Simulation summary

According to ωB97M-V/SMD//B3LYP-D4 with 12 explicit outer waters, HSO4⁻ in water (singlet, protonated at sulfuryl O; ligand, in any protonation state: sulfate) has a mean total intrinsic atomic orbital charge on the outer waters of -0.11 e. At the ωB97M-V/SMD//B3LYP-D4 with 12 explicit outer waters level, C3H5NO3²⁻ in aqueous solution (singlet; ligand, in any protonation state: L-serinate) shows a mean total intrinsic atomic orbital charge on the outer waters of -0.81 e. At the ωB97M-V/SMD//B3LYP-D4 with 12 explicit outer waters level, aqueous-phase [Cu(OH)4]− (S = 0 state in square-planar geometry) shows a mean total intrinsic atomic orbital charge on the outer waters of -0.44 e. At the ωB97M-V/SMD//B3LYP-D4 with 12 explicit outer waters level, [TaO(OH)3(H2O)2](aq) (octahedrally coordinated, singlet spin state) shows a mean total intrinsic atomic orbital charge on the outer waters of 0.10 e. According to ωB97M-V/SMD//B3LYP-D4 with 12 explicit outer waters, C2H2N3⁻ in water (singlet; ligand, in any protonation state: 1,2,3-triazole) has a mean total intrinsic atomic orbital charge on the outer waters of -0.37 e. According to ωB97M-V/SMD//B3LYP-D4 with 12 explicit outer waters, aqueous I⁻ (singlet) has a mean total intrinsic atomic orbital charge on the outer waters of -0.22 e. At the ωB97M-V/SMD//B3LYP-D4 with 12 explicit outer waters level, aqueous [TiO(OH)4]²⁻ (square pyramidal, singlet) shows a mean total intrinsic atomic orbital charge on the outer waters of -0.72 e. According to ωB97M-V/SMD//B3LYP-D4 with 12 explicit outer waters, Rh(OH)(H2O)5²⁺ (aq) (octahedrally coordinated, singlet spin state) has a mean total intrinsic atomic orbital charge on the outer waters of 0.64 e. According to ωB97M-V/SMD//B3LYP-D4 with 12 explicit outer waters, CHO2⁻ in water (singlet; ligand, in any protonation state: formate) has a mean total intrinsic atomic orbital charge on the outer waters of -0.33 e. According to ωB97M-V/SMD//B3LYP-D4 with 12 explicit outer waters, C2H4NO2⁻ in water (singlet; ligand, in any protonation state: glycinate) has a mean total intrinsic atomic orbital charge on the outer waters of -0.44 e. At the ωB97M-V/SMD//B3LYP-D4 with 12 explicit outer waters level, [SiO2(OH)2]²⁻(aq) (tetrahedral geometry, singlet state) shows a mean total intrinsic atomic orbital charge on the outer waters of -0.67 e. According to ωB97M-V/SMD//B3LYP-D4 with 12 explicit outer waters, aqueous C10H13N2O8³⁻ (singlet, protonated at amine N; ligand, in any protonation state: ethylenediaminetetraacetate) has a mean total intrinsic atomic orbital charge on the outer waters of -0.96 e. According to ωB97M-V/SMD//B3LYP-D4 with 12 explicit outer waters, C7H5N2⁻ in water (singlet; ligand, in any protonation state: benzimidazole) has a mean total intrinsic atomic orbital charge on the outer waters of -0.35 e. According to ωB97M-V/SMD//B3LYP-D4 with 12 explicit outer waters, aqueous C6H6NO6³⁻ (singlet; ligand, in any protonation state: nitrilotriacetate) has a mean total intrinsic atomic orbital charge on the outer waters of -0.97 e. At the ωB97M-V/SMD//B3LYP-D4 with 12 explicit outer waters level, H3NSO3(aq) (singlet, protonated at amide N; ligand, in any protonation state: sulfamate) shows a mean total intrinsic atomic orbital charge on the outer waters of 0.10 e. At the ωB97M-V/SMD//B3LYP-D4 with 12 explicit outer waters level, aqueous C6H20N4²⁺ (singlet, protonated at amine N ×2; ligand, in any protonation state: triethylenetetramine) shows a mean total intrinsic atomic orbital charge on the outer waters of 0.11 e.